{"formula": "Au4Ag4Pb", "sg": "I4/mmm", "xc": "MACE-MPA-0 (machine-learned potential)", "K_0 [GPa]": 80}
{"formula": "HfLi4Zn", "sg": "F-43m", "xc": "OFR2", "E_f [eV atom⁻¹]": 0.26}
{"formula": "Ca2SF2", "sg": "P-3m1", "xc": "HSE06", "elastic stiffness coefficient c33 [GPa]": 129.6, "elastic stiffness coefficient c44 [GPa]": 49.35, "VRH Poisson's ratio": 0.254, "longitudinal wave velocity of the polycrystalline aggregate [km s⁻¹]": 6.589, "v_t (polycrystal) [km s⁻¹]": 3.787, "elastic-constant Debye temperature T_D [K]": 483.0}
{"formula": "CaPAsO6", "sg": "P312", "xc": "r²SCAN", "atomic volume [Å³/atom]": 10.8}
{"formula": "CaPdGa", "sg": "P21/c", "xc": "HSE06", "E_f [eV atom⁻¹]": -0.82}
{"formula": "In2GaSbN4", "sg": "Amm2", "xc": "LDA", "remark": "doubtful: it includes the strain energy of another functional's geometry", "E_f [eV atom⁻¹]": -0.01}
{"formula": "Sr2AgSb", "sg": "Fm-3m", "xc": "PBEsol", "longitudinal wave velocity of the polycrystalline aggregate [km s⁻¹]": 3.573, "v_t (polycrystal) [km s⁻¹]": 2.111, "elastic-constant Debye temperature T_D [K]": 224.5}
{"formula": "BaAu3Si", "sg": "P4/nmm", "xc": "PBEsol", "E_f [eV atom⁻¹]": -0.57}
{"formula": "ordered In0.75Ga0.25S", "sg": "P3m1", "xc": "HSE06", "calculated band gap E_g [eV]": 1.58}
{"formula": "ZnHg4Se2Te3", "sg": "I-4m2", "xc": "Stillinger-Weber (force field)", "K_0 [GPa]": 47}
{"formula": "Mn6ZnSn", "sg": "Pm", "xc": "r²SCAN", "DOS within ~0.2 eV of E_F [states/eV per atom]": 0.579, "spin polarisation of the electronic states near the Fermi level [%]": -2.60, "largest local spin magnetic moment μ_spin [μ_B]": 3.991}
{"formula": "ScIn2SiO2", "sg": "C2/c", "case": "external pressure of 1 GPa", "xc": "CHGNet 0.3.0 (machine-learned potential)", "atomic volume [Å³/atom]": 17.9}